Formula, Symmetry, Case, Functional, Result
LiAgS, F-43m, -, HSEsol, computed minimum direct band gap 1.494 eV; reciprocal of the direction-averaged inverse hole effective mass 0.393 m0; Voigt–Reuss–Hill shear modulus 23.18 GPa; VRH Young's modulus 61.55 GPa; C11 89.70 GPa; C12 44.54 GPa
Ag2ThBr6, P-31m, -, DD-RSH-CAM, computed minimum direct band gap 5.576 eV
MgCd2ZnSe4, Pm, P = 1 GPa, GW (G₀W₀@r2SCAN), computed minimum direct band gap 2.370 eV
FeRu3Ga12, Amm2, "under biaxial strain of +3.6% in the (001) plane, other dimensions fixed", DFT-r2SCAN, computed minimum direct band gap 0.644 eV